Task: estimate the MACE-MPA-0 (machine-learned potential) result for a neutral Mg-on-Hf antisite in orthorhombic MgZnHfO4 [Imma] (28-atom supercell, referenced to the pure elements).
Answer: defect formation energy 6.0 eV

Q: What does v2-sregTM give for a slab model of the (10-10) surface of YPt2Ga (thickness t ≈ 11 Å (ordered-cell indices))?
A: The work function Φ is 3.7 eV.

Task: estimate the r²SCAN+SOC result for a neutral Au-on-Ir antisite (site 3 of 3) in Ir5AuZn6 [Immm] (24-atom cell).
Answer: N(E) within ~0.4 eV of EF 0.366 states/eV per atom

Q: What does PBEsol give for orthorhombic TiIrP [Pnma]?
A: The N(E) within ~0.4 eV of EF is 0.395 states/eV per atom.

Task: estimate the r2SCAN result for orthorhombic BaYNO [Pca2_1].
Answer: electron effective mass 0.41 mₑ

Q: What does CAM-B3LYP give for a Ru-for-Ge substitution (site 3 of 3) in triclinic CaGe2O5 [P-1] (1 of 8 replaced)?
A: The computed largest energy gap near the Fermi level is 6.296 eV and the computed occupied-unoccupied gap is 6.296 eV.

Q: What does PBEsol give for a Pb-for-Ga substitution in tetragonal Zr2InGa2 [P4/mbm] (1 of 12 replaced)?
A: The N(E) within ~0.4 eV of EF is 0.525 states/eV per atom.

Q: What does PBEsol give for the (11-20) surface of RbScGeBr6 [P312] (10.5 Å film)?
A: The γ_surf is 0.2 J/m^2.

Q: What does HSEsol give for a Si-for-O substitution (4-fold site) in M'-gadolinium orthotantalate (1 of 16 replaced) (remark: doubtful)?
A: The computed largest energy gap near the Fermi level is 1.650 eV.

Q: What does HSE06 give for a slab model of the (110) surface of Ti2CO (around 8 angstroms thick, outermost titanium swapped out for vanadium)?
A: The computed bandgap energy is 0.0 eV.

Task: estimate the BEEF-vdW result for cubic lanthanum polonide [Fm-3m].
Answer: N(E) within ~0.4 eV of EF 0.977 states/eV per atom

Q: What does PBEsol give for neutral interstitial Ni in nickel (simulation box of 27 atoms)?
A: The N(E) within ~0.4 eV of EF is 1.515 states/eV per atom, the spin polarisation in the vicinity of the Fermi level is -56.04 %, the net magnetic moment of the simulation cell (spin only) is 16.1 μ_B and the largest local magnetic moment (spin contribution) is 0.651 μ_B.

Q: What does r2SCAN give for the (110) surface of monoclinic Ta2Se3 [P2_1/m] (5.9 Å thick film)?
A: The average nearest-neighbor distance is 2.558 Å, the slab thickness between the outermost nuclei is 5.159 Å and the min. internuclear distance is 2.481 Å.

Task: estimate the HSE06 result for RuNiGaAl [Pmmm].
Answer: N(E) within ~0.4 eV of EF 0.180 states/eV per atom, polycrystalline shear modulus in the Voigt-Reuss-Hill approximation 118.1 GPa, isotropic Young's modulus in the Voigt–Reuss–Hill (VRH) scheme 297.2 GPa and Hill-averaged Poisson ratio 0.259

Q: What does AM05 give for the (110) surface of ScAgF4 [P21/c] (9.7 Å film)?
A: The electron affinity is 4.0 eV.

Task: estimate the vdW-DF-cx result for the (10-10) surface of rhombohedral MgAu4CuAl2 [R-3m] (6.4 Å thick film) (remark: doubtful: it includes the strain energy of another functional's geometry).
Answer: γ_surf 1.6 J/m^2

Task: estimate the r2SCAN result for a neutral Se-on-In antisite (site 7 of 8) in a sheet of In8Te2Se3S3 (32-atom cell, from the pure elements) (remark: doubtful: the cell, or its vacuum, may be too small for this result).
Answer: defect formation energy 2.1 eV

Task: estimate the r2SCAN result for an In-for-Au substitution in tetragonal BaMgAu2Ga [I-4m2] (1 of 10 replaced).
Answer: energy of substitution 0.6 eV

Task: estimate the mBEEF result for the (0001) surface of hexagonal Ag3Te [P6_3/mmc] (4.7 Å thick film).
Answer: E_vac − E_VBM 4.3 eV

Q: What does PBEsol give for the (100) surface of tetragonal Rb2NaLaF6 [I4/m] (12.7 Å thick film)?
A: The average nearest-neighbor distance is 2.339 Å, the slab thickness between the outermost nuclei is 12.72 Å and the min. internuclear distance is 2.173 Å.

Q: What does rev-vdW-DF2 give for monoclinic HfZrTiSe6 [Cm]?
A: The mean atomic volume is 24 Å³ per atom.

Task: estimate the PBEsol result for a Ti-for-Sc substitution in orthorhombic ScInN2 [Pmc2_1] (1 of 8 replaced).
Answer: energy of substitution 0.8 eV

Q: What does SCAN+rVV10 give for tetragonal RbK2ReO4 [I-4]?
A: The mean atomic volume is 19 Å³ per atom.

Q: What does HSE06 give for the (110) surface of tetragonal MgLa2 [P4/mmm] (10.6 Å thick film)?
A: The computed bandgap energy is 0.0 eV.

Q: What does PBEsol give for tetragonal Sr8Mg [I4/mmm]?
A: The N(E) within ~0.4 eV of EF is 1.222 states/eV per atom.

Q: What does HISS give for cubic K4Ta3BiO12 [Im-3m]?
A: The computed largest energy gap near the Fermi level is 3.101 eV and the computed occupied-unoccupied gap is 3.101 eV.

Q: What does TM give for trigonal Hf3SSe3Te2 [P3m1]?
A: The N(E) within ~0.4 eV of EF is 0.201 states/eV per atom.

Task: estimate the SevenNet-l3i5 (machine-learned potential) result for monoclinic CdHg3Zn6S10 [Pm].
Answer: ΔHf -0.6 eV/atom

Task: estimate the PBEsol result for rhombohedral Fe5Al2 [R-3m].
Answer: B0 180 GPa

Q: What does PBEsol give for the (110) surface of tetragonal VMn5Ga4 [P4/mmm] (8.0 Å thick film) (remark: doubtful)?
A: The N(E) within ~0.2 eV of EF is 0.787 states/eV per atom, the spin polarisation in the vicinity of the Fermi level is -28.61 % and the largest local magnetic moment (spin contribution) is 3.018 μ_B.

Q: What does PET-MAD-S 1.6 (machine-learned potential) give for rhombohedral Rh3S8 [R-3]?
A: The stiffness matrix element C44 is 70.07 GPa, the highest Gamma-point phonon wavenumber of the calculated cell is 433.4 1/cm, the Hill-averaged Poisson ratio is 0.252, the longitudinal acoustic velocity (polycrystalline average) is 5.785 km s⁻¹, the polycrystalline transverse sound velocity is 3.331 km s⁻¹ and the θD^el is 431.4 K.

Q: What does r2SCAN give for the (100) surface of monoclinic CoPd2 [C2/m] (4.8 Å thick film)?
A: The magnetic moment per atom is 0.9 Bohr magnetons per atom.